r²SCAN + SOC run on LaY7O12 (space group I212121), p-type conduction finished: thermoelectric power at 300 K and a carrier density of 1e+18 cm⁻³ = 674 μV/K, thermoelectric power at 300 K and a carrier density of 1e+19 cm⁻³ = 476 μV/K, thermoelectric power at 300 K and a carrier density of 1e+20 cm⁻³ = 278 μV/K, thermoelectric power at 300 K and a carrier density of 1e+21 cm⁻³ = 82 μV/K
r²SCAN + SOC run on Rb7Au5O2 (space group Immm), n-type carriers (remark: The undoped crystal's own electrons and holes change the coefficient by 10 μV/K or more up to 10¹⁸ per cm³ at 900 K, and the second set's often at heavier doping and lower temperature too. Those values hang on the gap, and on giving electrons and holes the same relaxation time. r2SCAN usually makes a gap too narrow) finished: thermoelectric power at 300 K and a carrier density of 1e+18 cm⁻³ = -384 μV/K, thermoelectric power at 300 K and a carrier density of 1e+19 cm⁻³ = -196 μV/K, thermoelectric power at 300 K and a carrier density of 1e+20 cm⁻³ = -64 μV/K, thermoelectric power at 300 K and a carrier density of 1e+21 cm⁻³ = -23 μV/K
r²SCAN + SOC run on CuMg2AlSe4 (space group I-42m), p-type conduction finished: thermoelectric power at 300 K and a carrier density of 1e+18 cm⁻³ = 683 μV/K, thermoelectric power at 300 K and a carrier density of 1e+19 cm⁻³ = 486 μV/K, thermoelectric power at 300 K and a carrier density of 1e+20 cm⁻³ = 301 μV/K, thermoelectric power at 300 K and a carrier density of 1e+21 cm⁻³ = 154 μV/K
HSE06 + SOC run on α-bismuth niobate, n-type carriers finished: thermoelectric power at 300 K and a carrier density of 1e+18 cm⁻³ = -632 μV/K, thermoelectric power at 300 K and a carrier density of 1e+19 cm⁻³ = -435 μV/K, thermoelectric power at 300 K and a carrier density of 1e+20 cm⁻³ = -249 μV/K, thermoelectric power at 300 K and a carrier density of 1e+21 cm⁻³ = -101 μV/K
r²SCAN + SOC run on Hg2Cd3SeS4 (space group I-4m2), p-type conduction (remark: The undoped crystal's own electrons and holes change the coefficient by 10 μV/K or more up to 10¹⁸ per cm³ at 600 K and up to 10¹⁹ at 900 K, and the second set's often at heavier doping and lower temperature too. Those values, of which some even have their sign reversed, hang on the gap, and on giving electrons and holes the same relaxation time. r2SCAN usually makes a gap too narrow. HSE06 gives these bands a gap of 0.99 eV) finished: thermoelectric power at 300 K and a carrier density of 1e+18 cm⁻³ = 578 μV/K, thermoelectric power at 300 K and a carrier density of 1e+19 cm⁻³ = 382 μV/K, thermoelectric power at 300 K and a carrier density of 1e+20 cm⁻³ = 198 μV/K, thermoelectric power at 300 K and a carrier density of 1e+21 cm⁻³ = 46 μV/K
r²SCAN + SOC run on OsPS (space group P21/c), n-type carriers (remark: The undoped crystal's own electrons and holes change the coefficient by 10 μV/K or more up to 10¹⁹ per cm³ at 900 K, and the second set's often at heavier doping and lower temperature too. Those values hang on the gap, and on giving electrons and holes the same relaxation time. r2SCAN usually makes a gap too narrow. HSE06 gives these bands a gap of 1.56 eV) finished: thermoelectric power at 300 K and a carrier density of 1e+18 cm⁻³ = -540 μV/K, thermoelectric power at 300 K and a carrier density of 1e+19 cm⁻³ = -344 μV/K, thermoelectric power at 300 K and a carrier density of 1e+20 cm⁻³ = -169 μV/K, thermoelectric power at 300 K and a carrier density of 1e+21 cm⁻³ = -71 μV/K
r²SCAN + SOC run on SrGaAlTe4 (space group P4/nbm), electrons finished: thermoelectric power at 300 K and a carrier density of 1e+18 cm⁻³ = -324 μV/K, thermoelectric power at 300 K and a carrier density of 1e+19 cm⁻³ = -144 μV/K, thermoelectric power at 300 K and a carrier density of 1e+20 cm⁻³ = -39 μV/K
r²SCAN + SOC run on dolomite-type MgSn(BO3)2, n-type carriers finished: thermoelectric power at 300 K and a carrier density of 1e+18 cm⁻³ = -456 μV/K, thermoelectric power at 300 K and a carrier density of 1e+19 cm⁻³ = -262 μV/K, thermoelectric power at 300 K and a carrier density of 1e+20 cm⁻³ = -99 μV/K, thermoelectric power at 300 K and a carrier density of 1e+21 cm⁻³ = -29 μV/K
HSE06 + SOC run on Ti3B4 (space group Immm), p-type conduction finished: thermoelectric power at 300 K and a carrier density of 1e+18 cm⁻³ = 0 μV/K, thermoelectric power at 300 K and a carrier density of 1e+19 cm⁻³ = 0 μV/K, thermoelectric power at 300 K and a carrier density of 1e+20 cm⁻³ = 0 μV/K, thermoelectric power at 300 K and a carrier density of 1e+21 cm⁻³ = 0 μV/K
HSE06 + SOC run on Na2P2S6 (space group P21/m), p-type conduction finished: thermoelectric power at 300 K and a carrier density of 1e+18 cm⁻³ = 691 μV/K, thermoelectric power at 300 K and a carrier density of 1e+19 cm⁻³ = 493 μV/K, thermoelectric power at 300 K and a carrier density of 1e+20 cm⁻³ = 298 μV/K, thermoelectric power at 300 K and a carrier density of 1e+21 cm⁻³ = 118 μV/K
HSE06 + SOC run on Ba8PtSi2O14 (space group C2/m), electrons finished: thermoelectric power at 300 K and a carrier density of 1e+18 cm⁻³ = -702 μV/K, thermoelectric power at 300 K and a carrier density of 1e+19 cm⁻³ = -503 μV/K, thermoelectric power at 300 K and a carrier density of 1e+20 cm⁻³ = -304 μV/K, thermoelectric power at 300 K and a carrier density of 1e+21 cm⁻³ = -97 μV/K
r²SCAN + SOC run on SrPt4As6 (space group C2/c), n-type carriers (remark: The undoped crystal's own electrons and holes change the coefficient by 10 μV/K or more up to 10¹⁹ per cm³ at 600 K and up to 10¹⁹ at 900 K, and the second set's often at heavier doping and lower temperature too. Those values hang on the gap, and on giving electrons and holes the same relaxation time. r2SCAN usually makes a gap too narrow. HSE06 gives these bands a gap of 0.49 eV) finished: thermoelectric power at 300 K and a carrier density of 1e+18 cm⁻³ = -420 μV/K, thermoelectric power at 300 K and a carrier density of 1e+19 cm⁻³ = -230 μV/K, thermoelectric power at 300 K and a carrier density of 1e+20 cm⁻³ = -79 μV/K, thermoelectric power at 300 K and a carrier density of 1e+21 cm⁻³ = -25 μV/K
HSE06 + SOC run on Cd3O2Cl2 (space group P21/c), p-type conduction finished: thermoelectric power at 300 K and a carrier density of 1e+18 cm⁻³ = 626 μV/K, thermoelectric power at 300 K and a carrier density of 1e+19 cm⁻³ = 428 μV/K, thermoelectric power at 300 K and a carrier density of 1e+20 cm⁻³ = 238 μV/K, thermoelectric power at 300 K and a carrier density of 1e+21 cm⁻³ = 89 μV/K
r²SCAN + SOC run on RbAu(SeO4)2 (space group C2/m), n-type carriers finished: thermoelectric power at 300 K and a carrier density of 1e+18 cm⁻³ = -718 μV/K, thermoelectric power at 300 K and a carrier density of 1e+19 cm⁻³ = -519 μV/K, thermoelectric power at 300 K and a carrier density of 1e+20 cm⁻³ = -321 μV/K, thermoelectric power at 300 K and a carrier density of 1e+21 cm⁻³ = -118 μV/K
r²SCAN + SOC run on CaPtO3 (space group Cmcm), holes finished: thermoelectric power at 300 K and a carrier density of 1e+18 cm⁻³ = 772 μV/K, thermoelectric power at 300 K and a carrier density of 1e+19 cm⁻³ = 574 μV/K, thermoelectric power at 300 K and a carrier density of 1e+20 cm⁻³ = 376 μV/K, thermoelectric power at 300 K and a carrier density of 1e+21 cm⁻³ = 182 μV/K
r²SCAN + SOC run on CaCdSn (space group P-62m), electrons (remark: The undoped crystal's own electrons and holes change the coefficient by 10 μV/K or more up to 10²⁰ per cm³ at 300 K, up to 10²¹ at 600 K and up to 10²¹ at 900 K, and the second set's often at heavier doping and lower temperature too. Those values hang on the overlap, and on giving electrons and holes the same relaxation time. r2SCAN can close a real gap. HSE06 gives these bands no gap) finished: thermoelectric power at 300 K and a carrier density of 1e+18 cm⁻³ = -69 μV/K, thermoelectric power at 300 K and a carrier density of 1e+19 cm⁻³ = -69 μV/K, thermoelectric power at 300 K and a carrier density of 1e+20 cm⁻³ = -65 μV/K, thermoelectric power at 300 K and a carrier density of 1e+21 cm⁻³ = -25 μV/K